First-principles data

gaseous Ir(MeCp)(C2H4), name: (ethylene)(methylcyclopentadienyl)iridium by binary-encounter-Bethe (BEB) theory on Hartree-Fock orbitals with an ωB97M-V threshold (remark: not checked against measurements; Hartree-Fock's electronic state may differ from DFT's) -> electron-impact ionization rate coefficient (Maxwellian electrons, kT = 2 eV) 1.4e-15 m³/s, electron-impact ionization rate coefficient (Maxwellian electrons, kT = 3 eV) 8e-15 m³/s, electron-impact ionization rate coefficient (Maxwellian electrons, kT = 5 eV) 4.1e-14 m³/s, electron-impact ionization rate coefficient (Maxwellian electrons, kT = 10 eV) 1.9e-13 m³/s
amorphous oxide with a metal composition of In:Ga:Zn = 4:1:1, O atom (bonded to 3 In; 3.61 Å from the defect) at an O vacancy holding one H (charge +1; as H on metal; the missing O was bonded to 2 In and 1 Ga; nearest metals In at 2.0 Å, In at 2.2 Å, Ga at 2.9 Å, In at 3.3 Å and In at 3.9 Å) by r²SCAN (remark: such values missed their lab check; a learned potential made the glass; includes a lasting rearrangement of the glass) -> quadrupole coupling C_Q of ¹⁷O 5.49 MHz, field-gradient asymmetry η 0.38
an adlayer of PF3 on Ni/Si-terminated NiSi(010) (axes b < a < c), 1.16 nm² cell by rev-vdW-DF2 (remark: the surface itself rearranges; at best metastable in rev-vdW-DF2; a forced packing, past saturation) -> work function (6.9 per nm²) 5.58 eV, mean Bader charge per adsorbate (6.9 per nm²) -0.22 e
CHC adsorbed on Rh(111) precovered with 7.9 O per nm², 1.01 nm² cell by r2SCAN+rVV10//rev-vdW-DF2 (remark: the same calculation in rev-vdW-DF2 missed its lab check on clean surfaces; the layer rearranges into a higher form than its reference, and a lower one may exist; the search may have missed a lower arrangement of the layer; the slab's lower magnetic state isn't used) -> formation energy (against CH4(g) and H2(g)) 3.91 eV, change in adsorption energy from the clean surface (positive if weaker) 1.34 eV